Calculated properties

α-cristobalite SiO2(101) with 4.9 single silanols per nm², band of the skeletal bend at CH bonded to two C and Ru (mixed with the antisymmetric Ru-C stretch of CH bonded to two C and Ru; the lower in wavenumber of 2 such; 2 modes per cell) at the reacting site before the step O-Ru(C5H5)* + HCOOH → O-Ru(O2CH)* + CpH (earlier: RuCp2 binds at O-H and loses Cp as CpH), 1.6 nm² cell | GGA-PBEsol (remark: not checked against measurements; rough, from few k-points) | infrared intensity (per cell, summed over both in-plane directions) 0.9 km/mol